First-principles data

[r2SCAN meta-GGA] Y6TaO12 in R-3, rhombohedral, (21-31) surface: surface energy = 0.91 J/m2
[r²SCAN, of the electrons alone, at long wavelengths] CaAl4O7 in C2/c, monoclinic: birefringence = 0.035, refractive index = 1.637; vs expt.: size of the birefringence 0.035 (monoclinic, single crystal, at 589 nm), refractive index 1.64 (single crystal, approximate, 0.4% Nd)
[HSE06 with spin-orbit coupling where it matters, at 300 K] InSiPS in Pmn21, orthorhombic: density-of-states mass of the electrons in HSE06 = 0.73 mₑ
[r2SCAN meta-GGA] RuBe2 in P-62m, hexagonal: volume = 10.5 Å³/atom
[r2SCAN meta-GGA] NaSc4B4O2N in P-3m1, trigonal: bulk modulus = 159 GPa
[r2SCAN meta-GGA] chalcopyrite CuBSe2, (110) surface: ionization energy = 5.28 eV
[r²SCAN+U] CaCuO2 in Cmcm, orthorhombic: calculated least direct gap = 1.84 eV
[r2SCAN meta-GGA] Cs2Rb2K2O in I41/acd, tetragonal: net moment = 0.00 μB/atom
[r2SCAN meta-GGA] TiBeSi in Pnma, spin-orbit: if heavy: phonon-limited resistivity at 300 K along the best direction in r2SCAN, with any correction for spin-orbit coupling = 17.63 μΩ cm, ratio of the highest to the lowest resistivity by direction in r2SCAN, with any correction for spin-orbit coupling = 1.47, phonon-limited resistivity at 77 K by Ziman's formula in r2SCAN, with any correction for spin-orbit coupling = 1.48 μΩ cm, rise of the phonon-limited resistivity with temperature at 300 K = 0.445 % per K, Drude lifetime of the electrons at 300 K in r2SCAN, with any correction for spin-orbit coupling = 24.2 fs, plasma energy in r2SCAN, with any correction for spin-orbit coupling = 3.00 eV
[HSE06 hybrid DFT] CsAsP2O7 in C2, monoclinic: calculated band gap = 6.31 eV
[r2SCAN meta-GGA] PrHg6 in P4/mmm, tetragonal (remark: 4f moments left out): net moment = 0.00 μB/atom
[DFT (PBEsol)] hollandite KIr4O8 in I4/m, tetragonal: energy of formation = -0.91 eV/atom
[r²SCAN+rVV10] TlV3O9 in C2/m, monoclinic: shear modulus = 44.4 GPa, Young's modulus = 115 GPa
[r2SCAN meta-GGA] Pt5Si3 in Pbam, orthorhombic, (021) surface (remark: perhaps lowered by a distortion): surface energy = 1.21 J/m2
[HSE06 with spin-orbit coupling] PbC2NH8I2Br in P1, triclinic: share of the conduction edge's spins on one axis in HSE06 = 53 %, spin splitting at the conduction edge in HSE06 = 171 meV, band gap with spin-orbit coupling in HSE06 = 1.08 eV, share of the valence edge's spins on one axis in HSE06 = 78 %, spin splitting at the valence edge in HSE06 = 37 meV, linear coefficient of the valence edge's spin splitting in HSE06 = 0.87 eV Å
[r2SCAN meta-GGA] LiMgAlF6 in P42nm: energy of formation = -3.72 eV/atom